| Compound | Symmetry | System | Theory | Remark | Result |
|---|---|---|---|---|---|
| Sn2Pb5Si | P3m1 | - | PBEsol+D3 | - | density of states within about 0.2 eV of the Fermi energy 0.241 states/eV per atom |
| Co3NiSi4 | R3 | -3% uniaxial strain along [1-100] | PBE | - | density of states within about 0.2 eV of the Fermi energy 0.406 states/eV per atom; strain-induced change in total energy 9.484 meV per atom; uniaxial stress σ (positive in tension) -9.297 GPa |
| S<sub>2</sub>SnTe<sub>2</sub>Zr | - | sheet, +1.5% in-plane biaxial strain | rev-vdW-DF2 | - | density of states within about 0.2 eV of the Fermi energy 0.302 states/eV per atom; strain-induced change in total energy 4.104 meV per atom; mean normal membrane stress (tension positive) 0.938 N/m |
| O<sub>6</sub>RuSnSr<sub>2</sub> | I4/m | at 5 GPa | PBE | - | density of states within about 0.2 eV of the Fermi energy 0.488 states/eV per atom; spin polarization near E<sub>F</sub> -99.86 %; highest spin moment of any atom 1.315 μB |
| O<sub>6</sub>Ti<sub>3</sub>V | R3 | [11-20] axis strained uniaxially by +0.75% | PBEsol | doubtful | density of states within about 0.2 eV of the Fermi energy 0.275 states/eV per atom |
| B<sub>2</sub>Ga<sub>2</sub>N<sub>3</sub>P | P3m1 | at the lattice parameters of Al<sub>2</sub>B<sub>2</sub>N<sub>3</sub>P | LDA | - | density of states within about 0.2 eV of the Fermi energy 0.207 states/eV per atom |
| VNbC2 | P-6m2 | - | PBE | - | density of states within about 0.2 eV of the Fermi energy 0.598 states/eV per atom; average Fermi velocity 4.312 10⁵ m/s; direction-averaged Drude plasma frequency 5.253 eV; bare in-plane plasma frequency ω<sub>p</sub>,ab 4.542 eV; ω<sub>p</sub> ∥ c 6.443 eV; ⟨ρλ⟩ (orientational average) 8.412 10⁻¹⁶ Ω m² |
| copper monotelluride | F-43m | - | WC | - | density of states within about 0.2 eV of the Fermi energy 0.719 states/eV per atom; average Fermi velocity 6.425 10⁵ m/s |
| PdTaNbSe6 | Cm | -0.75% biaxial strain in the (001) plane | rVV10 | - | density of states within about 0.2 eV of the Fermi energy 0.171 states/eV per atom; strain-induced change in total energy 0.831 meV per atom; ⟨σ<sub>∥</sub>⟩ (tension positive) -0.775 GPa |
| AsInNSb | P3m1 | at the lattice parameters of InGaNAs | r2SCAN+rVV10 | - | density of states within about 0.2 eV of the Fermi energy 0.282 states/eV per atom |
| ordered Nb<sub>0.25</sub>Ta<sub>0.75</sub> | P4/mmm | - | PBEsol | - | density of states within about 0.2 eV of the Fermi energy 1.369 states/eV per atom; average Fermi velocity 5.196 10⁵ m/s |
| ordered Ta<sub>0.5</sub>Nb<sub>0.5</sub>Si<sub>0.75</sub>Ge<sub>0.25</sub> | Pm | -0.75% biaxial strain parallel to (001) | WC | - | density of states within about 0.2 eV of the Fermi energy 0.383 states/eV per atom |
| Ag<sub>2</sub>CuIn | P3m1 | [11-20], [0001] shear strain component = +2.25% | PBE | - | density of states within about 0.2 eV of the Fermi energy 0.292 states/eV per atom; average Fermi velocity 10.28 10⁵ m/s |
| Ag<sub>2</sub>AuIn | Fm-3m | at 12 GPa | PBE | - | density of states within about 0.2 eV of the Fermi energy 0.254 states/eV per atom; average Fermi velocity 13.88 10⁵ m/s |
| RhSi | P21/c | -1.5% biaxial strain in the (100) plane | PBEsol | doubtful | density of states within about 0.2 eV of the Fermi energy 0.074 states/eV per atom |
| CGe<sub>4</sub> | Imma | - | PBEsol | - | density of states within about 0.2 eV of the Fermi energy 0.183 states/eV per atom |